{"compound": "MoF5–MoSi2(110) adsorption system (tetragonal substrate, molybdenum/silicon surface termination)", "method": "r2SCAN+rVV10//rev-vdW-DF2", "remark": "the same calculation in rev-vdW-DF2 missed its lab check on binding energies", "G_ads (harmonic), 10 Pa, 200 °C [eV]": -2.21, "G_ads (harmonic), 10 Pa, 300 °C [eV]": -1.91, "G_ads (harmonic), 10 Pa, 400 °C [eV]": -1.62}
{"compound": "the gas-phase dissociative electron attachment e⁻ + SiF3(OSiH3) → SiF3⁻ + SiH3O", "method": "B2GP-PLYP-D3(BJ)//ωB97X-D3(BJ)", "remark": "not checked against measurements", "0 K thermochemical threshold energy [eV]": 3.91}
{"compound": "oxygen vacancy in amorphous InGaZnO4 (cooling rate 270 K/ps)", "system": "averaged over samples, Fermi level at E_C, chemical potential from ½O2", "method": "DFT (r2SCAN)", "remark": "a learned potential made the glass; not checked against measurements", "E_form,min + E_mig (long-range), charge +2 [eV]": 3.36}
{"compound": "(010)-oriented β-Ga2O3 with a hydroxylated surface (5.8 terminal and 5.8 bridging OH/nm² before exchange) on which fluorine has displaced 2.9 OH/nm²", "system": "surface area of 1.37 nm² per cell", "method": "RPBE//r2SCAN+rVV10", "change in vacuum level on surface modification, aligned to the potential in the slab interior [eV]": 0.74}
{"compound": "In2O3 (amorphous)", "system": "O atom (bonded to 3 In at 2.08 to 2.16 Å), quenched structure 1, no defects", "method": "HSE06 on r2SCAN geometries", "remark": "such values missed their lab check; a learned potential made the glass", "C_Q (e²qQ/h) of ¹⁷O [MHz]": 4.22}
{"compound": "reaction Ru(dmbd)(CO)3* → Ru(CO)3* + dmbd* on Ru(0001) precovered with 7.5 H per nm²", "system": "1.59 nm² cell, dmbd: 2,3-dimethylbutadiene", "method": "rev-vdW-DF2", "remark": "DFT didn't follow the whole path", "breaking Ru-C bond distance at the TS [Å]": 2.16, "TS imaginary mode frequency with a frozen slab (absolute value) [cm-1]": 80, "transition-state net Bader charge of the adsorbate [e]": -1.38, "zero-point energy correction to the forward activation energy [eV]": -0.07}
{"compound": "hydroxylated (-111) surface of monoclinic HfO2 with 2.3 terminal and 2.3 bridging OH groups per nm²", "system": "C atom (in C8H25N4Sn; bonded to 3 H and N; one of 8 alike) of reacted Sn(NMe2)4 (turned into C8H25N4Sn (with H from the slab, on Hf and O)), surface coverage 0.76 nm⁻²", "method": "HSE06 ΔSCF on r2SCAN+rVV10 geometries", "remark": "its lab check passed, but had no case like this; other products may be lower", "C 1s XPS binding energy referred to the vacuum level of the surface before adsorption and calibrated to a single measured peak [eV]": 290.62}
{"compound": "aqueous cleavage of the Si-H bond of Si(OSiH3)3-H (a cluster model of silicon's native oxide) by OH⁻ with N(CH3)4⁺", "system": "3 additional explicit water molecules, 1 M preassociated etchant, associative pathway", "method": "r2SCAN-D4/SMD//B3LYP-D4", "remark": "this method missed its lab check", "largest free energy barrier at 25 °C measured from the reactants or any preceding minimum [kJ/mol]": 43.4, "log₁₀(k_TST/s⁻¹) per bond (25 °C, [preassociated etchant] = 1 M)": 5.2}
{"compound": "one Cu atom on free-standing monolayer 1H-WS2 with a vacancy of one W and three of its S neighbours (cut from the upper face)", "method": "HSE06+rVV10 on r2SCAN+rVV10 geometries", "remark": "not checked against measurements; leaving the opening costs more", "ΔE‡ for downward passage through the sheet, relative to the landing site on the upper face [eV]": 0.10, "ΔE‡ for upward passage through the sheet, relative to the landing site on the lower face [eV]": 0.00}
{"compound": "thermal ALD of IrSi on Si-terminated IrSi(011) (axes b < a < c) from Ir(CH2CHCH2)(CO)3, then Si2H6", "system": "doses: 10 Pa for 2 s then 100 Pa for 10 s, with 5 s purges", "method": "a mean-field microkinetic model on RPBE//rev-vdW-DF2 (worse than guessing on published processes)", "remark": "this model missed its lab check; growth from the precursor alone may be false; the model has no sink for the precursor's carbon, so any that stays limits growth; self-limited growth, off the film's composition, with solid SiC favoured", "net growth per cycle (GPC) of Ir at 200 °C [atoms/nm²]": 0.44, "net growth per cycle (GPC) of Si at 200 °C [atoms/nm²]": 0.73}
{"compound": "amorphous SiO2 with 4.1 OH per nm²", "system": "reaction O-[C3H9Si]* + RuCp2 → O-Ru(C5H5)* + [C3H9Si]C5H5 (RuCp2 = bis(cyclopentadienyl)ruthenium) at a full inhibitor layer of (dimethylamino)trimethylsilane (bound by SiMe3(NMe2) + H* → SiC3H9* + C2H7N; 2.8 per nm²), 1.45 nm² cell, gas at 10 Pa", "method": "transition-state theory on r2SCAN+rVV10", "remark": "not checked against measurements; a higher saddle may lie on the way; one patch of a glass that a learned potential made; the slab has a lower form; with estimated vibrations", "log10 of net reaction events per site per second at 150 °C, disregarding competing reactions": -43.2, "log10 of net reaction events per site per second at 250 °C, disregarding competing reactions": -35.1, "log10 of net reaction events per site per second at 350 °C, disregarding competing reactions": -29.6}
{"compound": "(di-sec-butylamino)silane adsorbed on hydroxylated α-Al2O3(0001), with 15.3 bridging OH per nm²", "system": "coverage 0.73 × 10¹⁴ cm⁻², molecular state", "method": "r2SCAN+rVV10", "remark": "not checked against measurements", "adsorption energy, negative when adsorption is favourable [eV]": -0.83}